Computed values

Calculations on tetragonal Sr5CaMg in #123 with r2SCAN yield a net magnetization of 0.00 μB/atom.

With r2SCAN, we obtain for tetragonal Zr5VFe4 in #123 a net magnetization of 0.00 μB/atom.

With r2SCAN, we obtain for orthorhombic V6CrRu5 in #71 a net magnetization of 0.26 μB/atom.

With r2SCAN, we obtain for rhombohedral ScNi9In2 in #166 a net magnetization of 0.26 μB/atom.

Calculations on WMnP in Pnma with r2SCAN yield a net magnetization of 0.00 μB/atom.

Calculations on orthorhombic V6Mn5Co in #71 with r2SCAN yield a net magnetization of 0.11 μB/atom.

Calculations on tetragonal NiPd2Pt in #123 with r2SCAN yield a net magnetization of 0.47 μB/atom.

With r²SCAN+rVV10, we obtain for monoclinic Ag2BrClF in #12 a net magnetization of 0.20 μB/atom.

With r2SCAN, we obtain for orthorhombic V3Fe4Al in #47 a net magnetization of 0.47 μB/atom.

With r²SCAN+rVV10, we obtain for rhombohedral La7RhBr12 in #148 a net magnetization of 0.06 μB/atom.

With r²SCAN+rVV10, we obtain for orthorhombic CsLiNpSe3 in #63 a net magnetization of 0.50 μB/atom.

With r2SCAN, we obtain for monoclinic Mg3MnAu6 in #11 a net magnetization of 0.00 μB/atom.

With r2SCAN, we obtain for Sc8CoSn2 in Immm a net magnetization of 0.35 μB/atom.

With r²SCAN+rVV10, we obtain for triclinic C28H34CoN4O12 in #2 a net magnetization of 0.04 μB/atom.

Calculations on RbMnF4·H2O in C2/c with r²SCAN+U yield a net magnetization of 0.00 μB/atom.

With r²SCAN+U, we obtain for cubic BiCu3Ni4O12 in #204 a net magnetization of 0.20 μB/atom.

With r2SCAN, we obtain for monoclinic K2Na2F5 in #12 a net magnetization of 0.11 μB/atom.

With r2SCAN, we obtain for orthorhombic LaMn2GeC in #63 a net magnetization of 0.00 μB/atom.

With r²SCAN+U, we obtain for monoclinic YbPuGe2O7 in #5 a net magnetization of 0.36 μB/atom.

With r2SCAN, we obtain for tetragonal TiCo6Ga in #123 a net magnetization of 0.92 μB/atom.

With r2SCAN, we obtain for hexagonal La3CoGa3Si2 in #189 a net magnetization of 0.00 μB/atom.

Calculations on rhombohedral Rb2Al(IO3)6 in #148 with r2SCAN yield a net magnetization of 0.03 μB/atom.

Calculations on cubic silver(III) fluoride in #204 with r2SCAN yield a net magnetization of 0.00 μB/atom.

With r2SCAN, we obtain for Mg3NiIr2 in Cmmm a net magnetization of 0.00 μB/atom.